formula; case; functional; remark; thermochemical threshold energy at 0 K [eV]
the gas-phase dissociative ionization e⁻ + HCS → CS + H⁺ + 2 e⁻; -; r2SCAN-D4//ωB97X-D3(BJ); not checked against measurements; 16.02
the gas-phase dissociative electron attachment e⁻ + SnMeF2 → SnF2⁻ + CH3; -; PBE0-D3(BJ)//ωB97X-D3(BJ); not checked against measurements; -0.32
gas-phase electron-impact dissociative ionization WO₂(OH) + e⁻ → OH⁺ + WO₂ + 2e⁻; -; B2GP-PLYP-D3(BJ)//ωB97X-D3(BJ); not checked against measurements; 18.26
gas-phase dissociative ionization e⁻ + SiH3(CH2tBu) → SiH3 + CH2tBu⁺ (rearranged) + 2 e⁻; -; ωB97M-V//ωB97X-D3(BJ); not checked against measurements; 10.04
gas-phase dissociative ionization e⁻ + BH(OiPr) → BH⁺ + OiPr + 2 e⁻; -; ωB97M-V//ωB97X-D3(BJ); not checked against measurements; 14.83
gas-phase dissociative ionization e⁻ + MoMe(CO) → Mo(CO)⁺ + CH3 + 2 e⁻; -; PBE0-D3(BJ)//ωB97X-D3(BJ); not checked against measurements; 9.00
gas-phase DI channel e⁻ + AlH₂I → 2e⁻ + AlHI⁺ + H; -; B2GP-PLYP-D3(BJ)//ωB97X-D3(BJ); not checked against measurements; 10.47
gas-phase EI fragmentation pathway Zn(NH₂)₂ + e⁻ → [Zn(NH₂)]⁺ + NH₂ + 2e⁻; -; ωB97M-V//ωB97X-D3(BJ); not checked against measurements; 11.62
gas-phase ion-pair formation e⁻ + TiCl3(SMe) → TiCl3⁻ + SMe⁺ + e⁻; -; r2SCAN-D4//ωB97X-D3(BJ); not checked against measurements; 10.15
the gas-phase dissociative ionization e⁻ + IrF(CO)2 → Ir(CO)2⁺ + F + 2 e⁻; -; B2GP-PLYP-D3(BJ)//ωB97X-D3(BJ); "not checked against measurements; a ground state's spin is unsure"; 13.26
dissociative attachment process e + ZrBr₂ → Br + ZrBr⁻ in the gas phase; -; ωB97M-V//ωB97X-D3(BJ); not checked against measurements; 3.43
gas-phase ion-pair formation e⁻ + CuCp(C2H4) → Cu(C2H4)⁺ + Cp⁻ + e⁻; -; PBE0-D3(BJ)//ωB97X-D3(BJ); not checked against measurements; 7.94
gas-phase dissociative electron attachment e⁻ + SiH3(CH2tBu) → SiH3 + CH2tBu⁻; -; PBE0-D3(BJ)//ωB97X-D3(BJ); not checked against measurements; 3.51
dissociation of an isolated Si₂H₄ molecule into Si₂H₃ and H⁻ upon capture of a free electron; parent molecule: disilene; B2GP-PLYP-D3(BJ)//ωB97X-D3(BJ); not checked against measurements; 2.81
C⁻ + CH⁺ ion-pair channel of gas-phase C₂H under electron impact; parent molecule: ethynyl radical; ωB97M-V//ωB97X-D3(BJ); not checked against measurements; 16.79
gas-phase dissociative electron attachment e⁻ + AlH2(iPr) → AlH2⁻ + iPr; -; PBE0-D3(BJ)//ωB97X-D3(BJ); not checked against measurements; 1.83